Calculated properties

rVV10 gives Hf2TiS2Se4 (space group P3m1) (-1.5% biaxial strain in the (0001) plane) a lowest optical phonon at the zone centre (negative if imaginary) of 19.54 cm⁻¹.